Simulation summary

Formula; Symmetry; System; Method; Remark; Result
Al8SbAs7; F-43m; interstitial H; HSE06 hybrid DFT; -; "transition level above valence band (+1/-1) 0.74 eV; transition level below conduction band (+1/-1) 0.95 eV"
SrTiN2; P4/nmm; Sr(i) defect; HSE06 hybrid DFT; further charges may be stable; "transition level above valence band (+2/+1) 1.93 eV; transition level below conduction band (+2/+1) 0.03 eV; transition level above valence band (+1/0) 1.96 eV; transition level below conduction band (+1/0) 0.00 eV"
Ga2S3; Imm2; F(S) defect, 2a site at (0, 0, 0.24); DD-RSH-CAM; -; "transition level above valence band (+1/-1) 2.07 eV; transition level below conduction band (+1/-1) 1.08 eV; transition level above valence band (-1/-3) 2.97 eV; transition level below conduction band (-1/-3) 0.18 eV"
Si5O(PO4)6; R-3; S(O) defect, Wyckoff site 18f, x = 0.02, y = 0.82, z = 0.41; r2SCAN with HSE06 band edges; further charges may be stable; "transition level above valence band (+1/0) 0.97 eV; transition level below conduction band (+1/0) 6.87 eV"
InGaZnO4; P2/m; Al(Ga)-N(O) associate, ordered alloy phase; r2SCAN meta-GGA; "Al_Ga–N_O(+5) may not be converged; Al_Ga–N_O(+4) has rearranged away from the named sites; Al_Ga–N_O(+4) may not be converged"; transition level above valence band (+5/+4) -0.74 eV
CsSbPo2; P21/c; Al on Sb's site; HSE06 hybrid DFT; -; "transition level above valence band (+2/0) 0.24 eV; transition level below conduction band (+2/0) 0.51 eV"
CdZnTe2; Cm; Te on Cd's site, site 2a at 0 0 0; HSE06 hybrid DFT; further charges may be stable; "transition level above valence band (+2/+1) 0.12 eV; transition level below conduction band (+2/+1) 1.72 eV; transition level above valence band (+1/0) 0.33 eV; transition level below conduction band (+1/0) 1.51 eV; transition level above valence band (0/-2) 1.36 eV; transition level below conduction band (0/-2) 0.47 eV"
Cs5Nb2S4Cl9; Immm; Se(Cl) defect, Wyckoff 8l, x/a = 0, y/b = 0.25, z/c = 0.13; HSE06 hybrid DFT; further charges may be stable; "transition level above valence band (0/-1) 1.11 eV; transition level below conduction band (0/-1) 1.57 eV"
Ba2CaAl2As4; C2/m; v(Ba) defect; HSE06 hybrid DFT; -; "transition level above valence band (0/-1) 0.04 eV; transition level below conduction band (0/-1) 0.80 eV; transition level above valence band (-1/-2) 0.14 eV; transition level below conduction band (-1/-2) 0.70 eV"
monoclinic HfO2; P21/c; Ti on Hf's site next to Zr on Hf's site; PBE0; -; "transition level above valence band (+1/0) 0.67 eV; transition level above valence band (0/-1) 4.10 eV; transition level above valence band (-1/-2) 5.67 eV"
BiSbTe3; P2/m; H(i) defect; DD-RSH-CAM; further charges may be stable; "transition level above valence band (+1/-1) 0.41 eV; transition level below conduction band (+1/-1) 0.08 eV"
BN; F-43m; O(N) defect; r2SCAN meta-GGA; -; transition level above valence band (+1/-1) 4.83 eV